Task: estimate the transition-state theory on ωB97M-V//r2SCAN+rVV10 result for the reaction SiHCl(g) + H* → SiH2Cl* (insertion in a surface bond) at a surface Si atom at a step's edge on H-covered Si(001)-2×1 with unrebonded SB steps (4.73 nm² cell) (remark: not checked against measurements).
Answer: log10 of the rate of crossing the barrier in s⁻¹ (from the gas at 1 Torr, per free site, 400 °C) 3.3, log10 of the rate of crossing the barrier in s⁻¹ (from the gas at 1 Torr, per free site, 600 °C) 2.9, log10 of the rate of crossing the barrier in s⁻¹ (from the gas at 1 Torr, per free site, 800 °C) 2.7, log10 of the rate of crossing the barrier in s⁻¹ (from the gas at 1 Torr, per free site, 1000 °C) 2.5, log10 of the rate constant of crossing the barrier in s⁻¹ (from the adsorbed state, 400 °C) 10.5 and log10 of the rate constant of crossing the barrier in s⁻¹ (from the adsorbed state, 600 °C) 11.0

Q: What does transition-state theory on HSE06-D3(BJ)//r2SCAN+rVV10 with a ωB97M-V cluster correction give for the etch step (*O)SiF3 + H2(g) → *OH + SiHF3(g) (H2 breaking the last Si-O back bond; once the site has reacted with 2 HF) on α-cristobalite SiO2(101) with 4.9 single silanols per nm² (1.63 nm² cell) (remark: r2SCAN+rVV10 missed its lab check on barriers)?
A: The log10 of the rate of crossing the barrier in s⁻¹ (from the gas at 1 Torr, per free site, 25 °C) is -38.4, the log10 of the rate of crossing the barrier in s⁻¹ (from the gas at 1 Torr, per free site, 250 °C) is -21.0 and the log10 of the rate of crossing the barrier in s⁻¹ (from the gas at 1 Torr, per free site, 600 °C) is -11.8.

Q: What does transition-state theory on r2SCAN+rVV10 give for the reaction Si2H6(g) + Cl* → SiH3* + SiH3Cl(g) (exchange with a surface group; the two bonds swap partners) at a surface Ge atom next to Ge on Cl-covered Si(001)-2×1 (2.36 nm² cell) (remark: not checked against measurements)?
A: The log10 of the rate of crossing the barrier in s⁻¹ (from the gas at 1 Torr, per free site, 400 °C) is -12.9, the log10 of the rate of crossing the barrier in s⁻¹ (from the gas at 1 Torr, per free site, 600 °C) is -9.5, the log10 of the rate of crossing the barrier in s⁻¹ (from the gas at 1 Torr, per free site, 800 °C) is -7.4, the log10 of the rate of crossing the barrier in s⁻¹ (from the gas at 1 Torr, per free site, 1000 °C) is -5.9 and the log10 of the rate constant of crossing the barrier in s⁻¹ (from the adsorbed state, 400 °C) is -4.6.

Task: estimate the transition-state theory on ωB97M-V//r2SCAN+rVV10 result for the reaction NH2* + H2S → SH* + NH3 (surface group's replacement) on (10-10) surface of β-Si3N4 covered by 4.5 NH2 and 4.5 NH per nm² (1.32 nm² cell) (remark: not checked against measurements).
Answer: log10 of the rate of crossing the barrier in s⁻¹ (from the gas at 1 Torr, per free site, 100 °C) -7.8, log10 of the rate of crossing the barrier in s⁻¹ (from the gas at 1 Torr, per free site, 200 °C) -5.9, log10 of the rate of crossing the barrier in s⁻¹ (from the gas at 1 Torr, per free site, 300 °C) -4.6, log10 of the rate of crossing the barrier in s⁻¹ (from the gas at 1 Torr, per free site, 400 °C) -3.6, log10 of the rate constant of crossing the barrier in s⁻¹ (from an intermediate, 100 °C) -0.9 and log10 of the rate constant of crossing the barrier in s⁻¹ (from an intermediate, 200 °C) 1.8